Computed values

[r²SCAN+rVV10] (100) Y4Al2O surface [I4/mmm], 9.1 Å film: specific surface energy = 1.3 J/m²
[HISS] (110) full-Heusler Ba2AuSb surface, 5.7 Å film: calculated energy gap = 0.8 eV
[DFT (LDA)] (100) YbCr2Si2 surface [I4/mmm], 7.4 Å film (remark: doubtful: it includes the strain energy of another functional's geometry): specific surface energy = 2.2 J/m²
[DFT-HSE06] ZrAuIn [P63mc], (11-20) surface, 11.4 Å film: calculated energy gap = 0.0 eV
[PET-OMat-S (machine-learned potential)] CdHg3Se4 [I-42m], Cl substituting for Se, 1 in 16: ΔE_sub = -0.8 eV
[DFT-HSE06] Rh3AuZn4 [Pmmm], Cd at the Au position (CdAu), 1 in 4: mean density of states in a window of roughly ±0.4 eV centred on EF = 0.219 states/eV per atom
[rev-vdW-DF2] gamma-palladous chloride, two-dimensional (2D) nanosheet, 2 layers: hole effective mass (harmonic mean over directions) = 1.415 m0
[MGGAC] PdZrAs2 [P4/nmm]: mean density of states in a window of roughly ±0.2 eV centred on EF = 0.553 states/eV per atom
[DFT-PBEsol] RbSnCl3 (rubidium trichlorostannate) [P21/m], (100) facet, 5.5 Å film: VBM depth below vacuum = 6.5 eV
[DFT-HSE06] Rb3As2 [C2/c] (remark: doubtful: it includes the strain energy of another functional's geometry): formation energy per atom = -0.4 eV per atom
[DFT-PBEsol] HfNiZn11 [P-1], neutral Zn vacancy (VZn) (next to 2 Ni and 8 Zn), 26-atom cell: mean density of states in a window of roughly ±0.4 eV centred on EF = 0.361 states/eV per atom
[DFT-r2SCAN] Sc4InBiN2 [P-6m2], neutral Sc vacancy (site 1 of 2), 32-atom cell: mean density of states in a window of roughly ±0.4 eV centred on EF = 0.452 states/eV per atom
[PET-OMat-S (machine-learned potential)] Mg5SSe4 [Immm], (010) surface, 8.1 Å film: specific surface energy = 0.3 J/m²
[HSE12] NbSe2Cl2 [P-1]: calculated minimum vertical band gap = 2.341 eV, hole effective mass (harmonic mean over directions) = 2.203 m0
[MS0] (110) V2MoCr surface [Fm-3m], 10.5 Å film (remark: doubtful: it includes the strain energy of another functional's geometry): specific surface energy = 3.0 J/m²
[DFT (LDA)] C15 NbCo2, Rh at the Nb position (RhNb), 1 in 8 (remark: doubtful: it includes the strain energy of another functional's geometry): ΔE_sub = 1.3 eV
[DFT-r2SCAN] Ba3LaRu2O9 [P63/mmc], neutral Ru vacancy, 30-atom cell: mean outward displacement of first-shell atoms from the defect site = 0.093 angstrom, maximum atomic displacement in the host lattice = 0.595 angstrom
[DFT (LDA)] Y10Sn3As3 [P-62m], neutral interstitial H (H_i), 32-atom cell, from the pure elements (remark: doubtful: it includes the strain energy of another functional's geometry): defect formation energy = -1.1 eV
[HSE12] SrO2 (strontium dioxide) [Cmcm], (100) facet, 12.9 Å film: calculated minimum vertical band gap = 4.434 eV
[SOGGA] PdAg2 [Pnma], neutral Ag vacancy (VAg) (site 2 of 2), 36-atom cell: mean density of states in a window of roughly ±0.4 eV centred on EF = 0.402 states/eV per atom
[r²SCAN+rVV10] Ti2NiAs [P21/m]: mean atomic volume = 15 A^3/atom
[DFT-PBEsol] Ca2SnO4 (dicalcium stannate) [Pbam]: formation energy per atom = -2.6 eV per atom
[DFT-HSE06] CaLaFe2O6 [R32], neutral Fe vacancy (VFe), 40-atom cell: net spin magnetic moment per cell = 28 μ_B, largest atomic spin magnetic moment = 3.912 μ_B
[DFT-r2SCAN] CuGa4AlO8 [F-43m]: mean density of states in a window of roughly ±0.4 eV centred on EF = 0.491 states/eV per atom